DFT results

Q: What does HSE06 give for ordered Mg0.5Zn0.5S in P-4m2?
A: The calculated smallest direct gap is 3.82 eV.

Task: estimate the DD-RSH-CAM with spin-orbit coupling result for ZrSnO4 in P2/c.
Answer: calculated lowest direct band-to-band transition energy minus band gap in DD-RSH-CAM 0.07 eV

Task: estimate the r2SCAN+rVV10 result for NaSmTe2 in R-3m.
Answer: crystallographic density Dx 5.54 g/cc and signed distance to the hull of all other phases (positive above) -92 meV/atom

Q: What does r2SCAN+rVV10 give for Sr3Ag2Sn3 (010) in Cmcm?
A: The surface formation energy is 0.70 J m-2.

Q: What does PBEsol give for Hf4CoAg in F-43m?
A: The cell volume per atom is 18.8 Å3/atom.

Task: estimate the r2SCAN result for CsC2N5 in C2/c.
Answer: formation energy from the elements 0.05 eV/atom

Q: What does r2SCAN+rVV10 give for Ti3SnO8 in Cmmm?
A: The formation energy from the elements is -2.99 eV/atom.

Task: estimate the r2SCAN result for Pb2CdTeO6 in C2/c.
Answer: elastic shear modulus 38 GPa and E-modulus 102 GPa

Task: estimate the r2SCAN result for ordered Mg0.5Zn0.5Se (102) in I-42d.
Answer: surface formation energy 0.48 J m-2

Q: What does r2SCAN with independent particles and HSE06's gap, at long wavelengths give for Cu7TlP16 in P1 (gap: HSE06, wavelength: 589, thickness: 500)?
A: The static refractive index in the independent-particle approximation is 3.87 and the static birefringence Δn (IPA) is 0.295.

Q: What does HSE06 give for BaPb3Te4 in Cmmm?
A: The calculated band gap is 1.49 eV.

Q: What does r2SCAN give for Ni7Si (100) in Fm-3m?
A: The surface formation energy is 2.51 J m-2.

Task: estimate the r2SCAN result for Y2Cu3 in Cmcm.
Answer: charge-current spin polarization Pj (majority spin positive) 0.00 %, lowest Drude plasma frequency in any crystal direction 2.89 eV, largest principal value of the plasma frequency tensor 4.70 eV, ρ × λ 15.6 10⁻¹⁶ Ω m², ρλ figure of merit along the optimum axis 10.4 10⁻¹⁶ Ω m² and resistivity × electron MFP, worst axis 27.4 10⁻¹⁶ Ω m²

Task: estimate the r2SCAN result for Si at an interstitial site (Si_i) in Ti3RhN in Cmcm.
Answer: ΔV on adding one Si atom 17.8 Å³ and change in the cell's net magnetic moment due to a single silicon interstitial 0.00 Bohr magnetons

Q: What does r2SCAN+rVV10 give for Sc3SbS in C2/c?
A: The magnetic moment is 0.00 Bohr magnetons per atom.

Task: estimate the r2SCAN result for Cu64S in Fm-3m (no spin).
Answer: formation energy from the elements 0.04 eV/atom

Task: estimate the r2SCAN result for Mg2VN3 in C2/c.
Answer: magnetic moment 0.00 Bohr magnetons per atom

Task: estimate the r2SCAN0 result for Ba11Sr4PdO16 in I4/mmm.
Answer: calculated band gap 3.58 eV

Task: estimate the the study of a defect in HSE06 (with r2SCAN's lattice and size correction) result for Ni at an interstitial site (Ni_i) in γ-Y2Si2O7 in P2_1/c.
Answer: donor level below the CBM (HSE06) 2.24 eV, HSE06 defect acceptor level above the VBM 5.91 eV and deepest defect level from the nearest band edge (HSE06) 2.89 eV

Task: estimate the r2SCAN+U result for Co8InO4(PO4)3F4 in P1.
Answer: magnetic moment 0.00 Bohr magnetons per atom

Q: What does r2SCAN+rVV10 give for PrSn3 (211) in Pm-3m?
A: The electron work function is 3.84 eV.

Q: What does r2SCAN give for Nb5ZnSb2 in I4/mcm?
A: The crystallographic density Dx is 8.83 g/cc, the signed distance to the hull of all other phases (positive above) is 48 meV/atom, the cohesive energy (E_coh) is 5.13 eV/atom and the Fermi-level density of states is 0.62 per eV per atom.

Q: What does r2SCAN+U give for Mg3Co3(AsO4)4 in P2_1/c?
A: The crystallographic density Dx is 4.24 g/cc and the signed distance to the hull of all other phases (positive above) is 38 meV/atom.

Task: estimate the r2SCAN+U result for LiNiNbO4 in P4_122.
Answer: formation energy from the elements -2.37 eV/atom